Simulation summary

We ran PBEsol on adsorbed atomic F on the (110) surface of cubic NiAl intermetallic in Pm-3m (stepped (5 4 -1) surface without reconstruction, 10.5 Å terraces, step edges parallel to [1-11], one F for every 9.9 Å of step, at the terrace center and 1-fold coordinated by terrace Al) (remark: not checked against measurements) and found that its relative energy ΔE with respect to the most favorable terrace site is 0.10 eV.

When the silylation channel of the gas-phase IrCl3 + SiH2Cl2 reaction leading to Ir(SiHCl2)Cl2 + HCl is calculated with ωB97X-D3(BJ), the r_Ir–Si (new bond in product 1) is 2.31 Å, the Mayer bond order (MBO) of the newly formed Ir–Si bond in the first product is 1.01, the Hirshfeld partial charge on the Ir atom of the first product is 0.17 e, the newly formed H–Cl bond distance in product 2 is 1.28 Å and the BO_Mayer(H–Cl) of the new bond in product 2 is 0.99.

When an ordered monolayer of the carboxylic acid C12H24O3 (R-COOH → RCOO* + ½ H2, R = 11-hydroxyundecyl) on adsorbate-free Rh(111) surface is calculated with BEEF-vdW on rev-vdW-DF2 geometries (remark: not checked against measurements; a small difference, which magnifies errors), the differential reaction energy per molecule from 4.02 to 4.60 molecules/nm² (negative = favorable) is -0.6 eV and the differential reaction energy per molecule from 4.60 to 5.36 molecules/nm² (negative = favorable) is -1.5 eV.

We ran r2SCAN on N_O-N_O in baddeleyite-type HfO2 (lowest-energy configuration for each charge state) (remark: the spin is unsure; the supercell may bias an open shell's anisotropy; not checked against measurements) and found that its formation energy shift per percent of tensile biaxial (001) strain, q = +2, at EF = EV is -54 meV/% and its ∂E_form/∂ε for [100] uniaxial loading with free lateral relaxation, tensile strain positive, charge +2, Fermi energy at the VBM is 11 meV/%.

When C_O-Ti_Zr in monoclinic ZrO2 in P21/c (charge +1, spin 1/2, on the O site with 3 Zr at a mean 2.09 Å, about C1 symmetry, nucleus: Zr with 6 O at 2.04 to 2.28 Å and 1 C at 2.39 Å, 2.39 Å from the atom with the most spin) is calculated with PBEsol on HSE06 geometries (remark: this charge is never the stable one), the local spin population from Voronoi analysis is 0.014 electrons.

When a free-standing 1.24 nm thick (010) film of orthorhombic titanium silicide TiSi2 in Fddd (a < b < c setting, 18 layers of atoms, top and bottom cleaved 0.72 Å beyond the next Ti layer to expose Si, top covered with an ordered array of 4.9 O adatoms per nm²) is calculated with PBEsol on rescaled r²SCAN geometries (remark: this method missed its lab check on elements' work functions), the electron work function W, mean of the top and bottom sides is 4.95 eV.

When the reaction O-H* + Mn(MeCp)(CO)3 → O-Mn(CO)3* + MeCpH (first ligand exchange) on α-cristobalite SiO2(101) with 4.9 single silanols per nm² (1.63 nm² cell) is calculated with HSE06-D3(BJ)//r²SCAN+rVV10 (remark: not checked against measurements), the reactant adsorption energy (negative if bound) is -0.83 eV, the reaction energy with both reactants and products at infinite separation is 1.63 eV, the energy of the adsorbed products relative to the separated reactants, before desorption is 1.03 eV and the desorption energy of the gaseous product is 0.60 eV.

We ran r2SCAN on an O atom (bonded to 3 In and 1 Ga; 2.61 Å from the defect) at an O vacancy with one H 3.3 Å away (charge -1; as H on metal; the missing O was bonded to 2 Ga and 1 Zn; the metals nearest to the vacant site are Ga at 1.6 Å, In at 2.0 Å, Ga at 2.2 Å, Zn at 3.3 Å and In at 3.7 Å) in amorphous In-Ga-Zn-O (In:Ga:Zn = 10:1:1) (remark: not checked against measurements; a learned potential made the glass; it may ionize in a larger cell; metals trap two of the electrons, and in HSE06 such forms are almost never as stable as charge +1; includes a lasting rearrangement of the glass; without the cell's charged background, about 0.2 eV higher per unit of positive charge; with the core hole its sign may differ) and found that its initial-state contribution to the O 1s binding energy shift from the average over O atoms in the defect-free film is 0.49 eV and its initial-state O 1s core-level binding energy shift relative to the same atom in the defect-free structure is 0.44 eV.

We ran PBE0-D3(BJ)//ωB97X-D3(BJ) on the gas-phase protolysis RuOF4 + HI → RuOF3I + HF (remark: the same calculation in ωB97M-V missed its lab check on transition metals' reaction enthalpies) and found that its H(products) − H(reactants) at 298 K is -82.4 kJ/mol.

When an O atom (bonded to 1 Si at 1.66 Å and 3 Al at 1.96 to 2.05 Å; bonded to the added Si; 3.2 Å into the amorphous Al2O3 from the electrode's outer plane) at Si on Al's site (3.1 Å into the amorphous Al2O3 from the electrode's outer plane) in a stack of W(110)/amorphous Al2O3/W(110) with an excess of 6.2 O atoms nm⁻² is calculated with LAK ΔSCF on r²SCAN geometries (remark: atoms' shifts narrowly missed their lab check; one small model of the interface; the stack has a lower, rebuilt form; includes a wider rearrangement of the stack), the change in the same atom's O 1s binding energy on introducing the defect is 0.75 eV.

When the band of the Si-H stretch of SiH bonded to three Ir (one mode per cell) at the reacting site after the step SiH3* → SiH2* + H* (earlier: SiH4 dissociates at its bond to H) on bare iridium (111) substrate (in-plane cell area of 1.0 nm²) is calculated with rev-vdW-DF2 (remark: not checked against measurements; one H had left the Si atom beforehand, which the equation doesn't show; the product may have lower forms), the infrared band strength per cell for out-of-plane polarisation is 27 km/mol.

When Y_Al-Zr_Al in wurtzite AlN in P63mc (charge 0, spin 1/2, about Cs symmetry, nucleus: Zr with 5 N at 2.05 to 2.72 Å, part of the defect and with the most spin) is calculated with DD-PBE0 on HSE06 geometries (remark: hardly checked against measurements for such a metal; much of the isotropic part may be the PAW potential's error; the isotropic part is numerically unsure by about 3 MHz; the orbital term is left out, and may be large; the isotropic part lacks core polarization), the isotropic hyperfine parameter a for zirconium-91 is 69.8 MHz.

When the band of the antisymmetric deformation of CH3 bonded to Si (6 modes per cell) at the reacting site after the step N-H* + SiMe3(NMe2) → N-SiMe3* + HNMe2 on (10-10)-oriented β-Si3N4 with 4.5 NH2 and 4.5 NH surface species per nm² (in-plane cell area of 1.3 nm²) is calculated with HSE06-D3(BJ) (remark: not checked against measurements; the product may have lower forms), the infrared band strength per cell for out-of-plane polarisation is 6.2 km/mol.

When the recoil ejection of Al from the surface of fluorinated α-Al2O3(0001), with 5.1 terminal F and 5.1 bridging F per nm² (kick along the outward normal to the Al atom, which has 5 Al-O and 1 Al-F bonds to the surface and lies 3.24 Å below the highest atom, 1.37 nm² cell at 0 K) is calculated with PBEsol on r²SCAN geometries (remark: not checked against measurements), the rigid dissociation energy for loss of neutral Al (no atoms relaxed) is 16.31 eV.

We ran RPBE//r²SCAN+rVV10 on the reaction Ga(CH3)3(g) → Ga(CH3)2* + CH3* (dissociative adsorption; Ga(CH3)2 goes to the N atom and CH3 to the Ga atom) at two bonded surface atoms (bare Ga and bare N) on clean GaAs (110) (A = 1.35 nm² per surface cell) (remark: not checked against measurements) and found that its reaction energy relative to the separated reactants is -0.47 eV.

We ran optB88-vdW//rev-vdW-DF2 on AlCl2F on the Al-terminated (110) surface of D0₂₃ ZrAl3 (remark: the same calculation in rev-vdW-DF2 missed its lab check on binding energies) and found that its harmonic-oscillator adsorption free energy at 10 Pa, 200 °C is -0.99 eV, its harmonic-oscillator adsorption free energy at 10 Pa, 300 °C is -0.73 eV and its harmonic-oscillator adsorption free energy at 10 Pa, 400 °C is -0.47 eV.